DD-PBE0 on HSE06 geometries run on m-zirconium oxide, C-Si pair (C_{O}–Si_{Zr}), net charge -1, electron spin 1/2, host O site with 4 bonds to Zr averaging 2.21 Å, symmetry close to C1 (remark: this charge is never the stable one) finished: combined contribution of all carbon atoms to the net spin magnetisation = 0.71 electrons, combined contribution of all oxygen atoms to the net spin magnetisation = 0.18 electrons, combined contribution of all silicon atoms to the net spin magnetisation = 0.00 electrons, combined contribution of all zirconium atoms to the net spin magnetisation = 0.11 electrons
DD-PBE0 on HSE06 geometries run on 4H-carborundum in P63mc, Mg-Si pair (Mg_{Si}–Si_{C}), 4H host, +3 charge state, spin-1/2 center at quasi-cubic C and Si sites, symmetry close to Cs finished: combined contribution of all carbon atoms to the net spin magnetisation = 0.28 electrons, combined contribution of all magnesium atoms to the net spin magnetisation = 0.13 electrons, combined contribution of all silicon atoms to the net spin magnetisation = 0.59 electrons
HSE06 run on C in Fd-3m, Pd on C's site, charge +1, spin 1/2, about C3v symmetry finished: combined contribution of all carbon atoms to the net spin magnetisation = 0.80 electrons, combined contribution of all palladium atoms to the net spin magnetisation = 0.20 electrons
r2SCAN on HSE06 geometries run on HfO2 in Pca21, C on O's site next to C on O's site, charge +1, spin 1/2, on the O site with 4 Hf at a mean 2.18 Å and the O site with 4 Hf at a mean 2.18 Å, about C1 symmetry (remark: the electron may be partly the host's own) finished: combined contribution of all carbon atoms to the net spin magnetisation = 0.54 electrons, combined contribution of all hafnium atoms to the net spin magnetisation = 0.27 electrons, combined contribution of all oxygen atoms to the net spin magnetisation = 0.20 electrons